Compound  Functional  Remark  Thermochemical threshold at 0 K [eV]
gas-phase reaction e + Ru(CO) → CO⁺ + Ru + 2e  r2SCAN-D4//ωB97X-D3(BJ)  not checked against measurements; an atom's spin-orbit lowering may be too small  16.26
W–F bond cleavage on electron attachment to gas-phase WF giving F⁻ and neutral W  B2GP-PLYP-D3(BJ)//ωB97X-D3(BJ)  not checked against measurements; a ground state's spin is unsure  2.12
the gas-phase ion-pair formation e⁻ + PH2(OMe) → PH(OMe)⁺ + H⁻ + e⁻  r2SCAN-D4//ωB97X-D3(BJ)  not checked against measurements  10.52
the gas-phase dissociative ionization e⁻ + SiMe(NMe2)3 → SiMe(NMe2)2⁺ + NMe2 + 2 e⁻  PBE0-D3(BJ)//ωB97X-D3(BJ)  not checked against measurements  9.15
gas-phase dissociative ionization e⁻ + Sn(O)Me → SnO⁺ + CH3 + 2 e⁻  PBE0-D3(BJ)//ωB97X-D3(BJ)  not checked against measurements  10.15
process GaBrI(g) + e⁻ → GaBr(g) + I⁺(g) + 2e⁻  CCSD(T)//ωB97X-D3(BJ)  not checked against measurements  11.11
gas-phase dissociative ionization e⁻ + MoO(OEt) → Mo(OEt)⁺ + O + 2 e⁻  r2SCAN-D4//ωB97X-D3(BJ)  not checked against measurements  13.84
gas-phase dissociative ionization e⁻ + TiCpH2 → TiCpH⁺ + H + 2 e⁻  ωB97M-V//ωB97X-D3(BJ)  not checked against measurements  9.04